formula & system & functional & remark & result \\
\hline
the reaction CH3CH2OH* + Br* → CH3CH2O* + HBr* on W(110) & - & harmonic transition-state theory on RPBE//rev-vdW-DF2 & - & lg(kf/s⁻¹) at 200 °C, site-normalised, unit coverages -0.8; lg(kf/s⁻¹) at 300 °C, site-normalised, unit coverages 1.7; lg(kf/s⁻¹) at 400 °C, site-normalised, unit coverages 3.4; log10 kb (s⁻¹ per site, unit coverages) at 300 °C 9.9 \\
CH2C(a) → CHC(a) + H(a) on the Ir(111) surface with a preadsorbed iodine density of 3.9 atoms/nm² & supercell area of 1.03 nm² & harmonic transition-state theory on rev-vdW-DF2 & this method missed its lab check on clean surfaces' barriers & log10(kf/s⁻¹) at 200 °C -1.1; log10(kf/s⁻¹) at 300 °C 1.5; log10(kf/s⁻¹) at 400 °C 3.3; log10 kb (s⁻¹ per site, unit coverages) at 300 °C 7.5 \\
reaction Mo((CH3)3CN)2(N(CH3)2)2(NH3)* → Mo((CH3)3CN)2(N(CH3)2)2* + NH3* on Mo/N-terminated β-Mo2N(001) & - & harmonic transition-state theory on RPBE//rev-vdW-DF2 & the program warned about an electronic state & log10(kf/s⁻¹) at 200 °C 13.0; log10(kf/s⁻¹) at 300 °C 13.1; log10(kf/s⁻¹) at 400 °C 13.1; log10 kb (s⁻¹ per site, unit coverages) at 300 °C 0.9 \\
reaction Ru(acac)2(CO)2* → Ru(CH3C(O)CHC(CH2)O)(acac)(CO)2* + H* on Ru(0001) precovered with 1.9 acac per nm² & 1.59 nm² cell, acac: acetylacetonate & harmonic transition-state theory on optB88-vdW//rev-vdW-DF2 & the same calculation in rev-vdW-DF2 missed its lab check on clean surfaces' barriers; may be too fast, as any rise to the separated fragments isn't counted & log10(kf/s⁻¹) at 200 °C 10.6; log10(kf/s⁻¹) at 300 °C 11.0; log10(kf/s⁻¹) at 400 °C 11.2 \\
CH3(ads) → CH2(ads) + H(ads) on HfN(100) with mixed Hf/N termination & - & harmonic transition-state theory on optB88-vdW//rev-vdW-DF2 & the same calculation in rev-vdW-DF2 missed its lab check on barriers; the program warned about an electronic state & log10(kf/s⁻¹) at 200 °C -2.4; log10(kf/s⁻¹) at 300 °C 0.1; log10(kf/s⁻¹) at 400 °C 1.9; log10 kb (s⁻¹ per site, unit coverages) at 300 °C 5.7 \\
O-transfer step from adsorbed MoO2Cl to the Mo(110) surface, MoO2Cl* → MoOCl* + O* & - & harmonic transition-state theory on r²SCAN+rVV10//rev-vdW-DF2 & the same calculation in rev-vdW-DF2 missed its lab check on barriers & log10(kf/s⁻¹) at 200 °C 8.7; log10(kf/s⁻¹) at 300 °C 9.4; log10(kf/s⁻¹) at 400 °C 9.9; log10 kb (s⁻¹ per site, unit coverages) at 300 °C 4.2 \\
elementary step cyclo[CH(SiH)CHCHCHCH]* → C5H5* + SiH* on C49-TiSi2(021) (Si termination, cell axes a < c < b) & - & harmonic transition-state theory on RPBE//rev-vdW-DF2 & - & log10(kf/s⁻¹) at 200 °C 9.0; log10(kf/s⁻¹) at 300 °C 9.9; log10(kf/s⁻¹) at 400 °C 10.6; log10 kb (s⁻¹ per site, unit coverages) at 300 °C 8.6 \\
scission of surface-bound P2 to 2 surface-bound P atoms on the Al/Ir termination of IrAl(110) & - & harmonic transition-state theory on RPBE//rev-vdW-DF2 & an adsorbate's atoms are at most weakly bonded to each other; no saddle, and the path may rise further & log10(kf/s⁻¹) at 200 °C 12.2; log10(kf/s⁻¹) at 300 °C 12.3; log10(kf/s⁻¹) at 400 °C 12.3 \\
Mo3Si(110), Si-terminated: cyclo[CCCHCHCH]* → CCHCHCHC* & - & harmonic transition-state theory on r²SCAN+rVV10//rev-vdW-DF2 & the same calculation in rev-vdW-DF2 missed its lab check on barriers & log10(kf/s⁻¹) at 200 °C 1.0; log10(kf/s⁻¹) at 300 °C 3.1; log10(kf/s⁻¹) at 400 °C 4.6; log10 of the reverse rate coefficient in s⁻¹ at 300 °C 5.6 \\
cyclo[CH(SiCl3)CHCHCHCH](ad) → C5H5(ad) + SiCl3(ad) on MoSi2(112) (tetragonal, Si-terminated, C5H5 = cyclopentadienyl) & - & harmonic transition-state theory on RPBE//rev-vdW-DF2 & the saddle is mainly another motion than the bond's breaking & log10(kf/s⁻¹) at 200 °C -3.7; log10(kf/s⁻¹) at 300 °C -0.6; log10(kf/s⁻¹) at 400 °C 1.5; log₁₀ of the surface reaction probability per collision from the gas phase at 300 °C -15.2 \\
SiClF3(a) → SiClF2(a) + F(a) on the Si-terminated (111) face of NiSi2 & - & harmonic transition-state theory on r²SCAN+rVV10//rev-vdW-DF2 & the same calculation in rev-vdW-DF2 missed its lab check on barriers & log10(kf/s⁻¹) at 200 °C 0.6; log10(kf/s⁻¹) at 300 °C 2.5; log10(kf/s⁻¹) at 400 °C 3.9; log10 kb (s⁻¹ per site, unit coverages) at 300 °C -3.5; log₁₀ of the surface reaction probability per collision from the gas phase at 300 °C -10.9 \\
CH4* → CH3* + H* on Rh(111) at a CH3 precoverage of 6.0 nm⁻² & supercell area of 1.01 nm² & harmonic transition-state theory on rev-vdW-DF2 & this method missed its lab check on clean surfaces' barriers; the search may have missed a lower arrangement of the layer & log10(kf/s⁻¹) at 200 °C 3.1; log10(kf/s⁻¹) at 300 °C 4.3; log10(kf/s⁻¹) at 400 °C 5.2; log10 kb (s⁻¹ per site, unit coverages) at 300 °C 7.9; log10 of the reactive sticking coefficient at 300 °C, neglecting site blocking by the layer -6.7 \\
surface reaction CH2CH(ads) + O(ads) → CH2C(ads) + OH(ads) on Cu(111) & - & harmonic transition-state theory on optB88-vdW//rev-vdW-DF2 & the same calculation in rev-vdW-DF2 missed its lab check on barriers & lg(kf/s⁻¹) at 200 °C, site-normalised, unit coverages 4.2; lg(kf/s⁻¹) at 300 °C, site-normalised, unit coverages 5.8; lg(kf/s⁻¹) at 400 °C, site-normalised, unit coverages 6.9; log10 kb (s⁻¹ per site, unit coverages) at 300 °C 3.0 \\
H-transfer step from adsorbed CHOH to the Co(0001) surface, CHOH* → COH* + H* & - & harmonic transition-state theory on r²SCAN+rVV10//rev-vdW-DF2 & the same calculation in rev-vdW-DF2 missed its lab check on barriers; no saddle was found on the path & log10(kf/s⁻¹) at 200 °C 11.7; log10(kf/s⁻¹) at 300 °C 12.1; log10(kf/s⁻¹) at 400 °C 12.4; log10 kb (s⁻¹ per site, unit coverages) at 300 °C 5.8 \\
splitting of adsorbed CNH into adsorbed CN and one hydrogen adatom on the silicon-terminated (210) face of TiSi (axis lengths b < c < a) & - & harmonic transition-state theory on rev-vdW-DF2 & this method missed its lab check on barriers & log10(kf/s⁻¹) at 200 °C 4.5; log10(kf/s⁻¹) at 300 °C 6.2; log10(kf/s⁻¹) at 400 °C 7.4; log10 kb (s⁻¹ per site, unit coverages) at 300 °C 4.7 \\
elementary step RuO2* → RuO* + O* on the Ru/Si-terminated (110) surface of RuSi in the CsCl structure type & - & harmonic transition-state theory on RPBE//rev-vdW-DF2 & the surface itself rearranges; the barrier may be too low, as DFT didn't follow the whole path; the barrier may be far too high, as the path may not begin at the reactant's lowest pose & log10(kf/s⁻¹) at 200 °C -1.0; log10(kf/s⁻¹) at 300 °C 1.5; log10(kf/s⁻¹) at 400 °C 3.3 \\
acac* → CH3C(O)CHC(CH2)O* + H* reaction on cobalt/silicon-terminated CoSi(100) & acac: acetylacetonate & harmonic transition-state theory on rev-vdW-DF2 & this method missed its lab check on barriers & log10(kf/s⁻¹) at 200 °C 6.4; log10(kf/s⁻¹) at 300 °C 7.5; log10(kf/s⁻¹) at 400 °C 8.3; log10 kb (s⁻¹ per site, unit coverages) at 300 °C 8.1 \\
reaction Ti(CH3CH(CH3)O)3(NH)* → Ti(CH3CH(CH3)O)2(NH)* + CH3CH(CH3)O* on N/Ti-terminated TiN(100) & - & harmonic transition-state theory on r²SCAN+rVV10//rev-vdW-DF2 & the same calculation in rev-vdW-DF2 missed its lab check on barriers & log10(kf/s⁻¹) at 200 °C -2.3; log10(kf/s⁻¹) at 300 °C 0.4; log10(kf/s⁻¹) at 400 °C 2.2; log10 kb (s⁻¹ per site, unit coverages) at 300 °C 7.7 \\
SiFI3(a) → SiI3(a) + F(a) on the Si-terminated (111) face of CoSi2 & - & harmonic transition-state theory on RPBE//rev-vdW-DF2 & a lower path, on which other bonds change too, may exist; only an estimate, as no saddle converged; further bonds break past the saddle; the reactant is unbound in this method, so this means little & log10(kf/s⁻¹) at 200 °C -1.6; log10(kf/s⁻¹) at 300 °C 0.9; log10(kf/s⁻¹) at 400 °C 2.7 \\
SiH2Cl(a) → SiH2(a) + Cl(a) on the Si-terminated (10-12) face of TaSi2 & - & harmonic transition-state theory on r²SCAN+rVV10//rev-vdW-DF2 & the same calculation in rev-vdW-DF2 missed its lab check on barriers & log10(kf/s⁻¹) at 200 °C 8.9; log10(kf/s⁻¹) at 300 °C 9.6; log10(kf/s⁻¹) at 400 °C 10.1; log10 kb (s⁻¹ per site, unit coverages) at 300 °C 5.3 \\
cyclo[C(C)CCHCHCH](a) → CCHCHCHCC(a) step on a NiAl(110) slab with mixed Al–Ni termination & - & harmonic transition-state theory on optB88-vdW//rev-vdW-DF2 & the same calculation in rev-vdW-DF2 missed its lab check on barriers & log10(kf/s⁻¹) at 200 °C 7.9; log10(kf/s⁻¹) at 300 °C 8.9; log10(kf/s⁻¹) at 400 °C 9.6; log10 of the reverse rate coefficient in s⁻¹ at 300 °C 8.8 \\